{"formula": "PtCdSeTe", "sg": "P4/mmm", "case": "on the lattice of PtGeSeTe", "xc": "PBEsol", "density of states within about 0.2 eV of the Fermi energy [states/eV per atom]": 0.373}
{"formula": "intermetallic CoRhAl2", "sg": "P4/mmm", "xc": "PBE", "density of states within about 0.2 eV of the Fermi energy [states/eV per atom]": 0.360, "avg. Fermi velocity v_F [10⁵ m/s]": 3.506, "spin polarization near the Fermi level [%]": 25.05, "maximum local spin moment [μ_B]": 0.289}